DFT results

formula  case  functional  remark  F 1s binding energy minus that of F bonded to Mo in gaseous MoF6 [eV]
aminated monoclinic HfO2(001), with 3.8 bridging NH2 and 3.8 bridging OH per nm²  F atom (in F5Mo; bonded to Mo; F-Mo 1.87 Å) of reacted MoF6 (split into F5Mo (on O) and F (on Hf)), coverage 0.95 per nm²  HSE06 ΔSCF on r²SCAN+rVV10 geometries  not checked against measurements; the surface is metastable, as it has a lower form; other products may be lower; less sure, as electrons probably drifted into a level that the hole pulls down  -4.49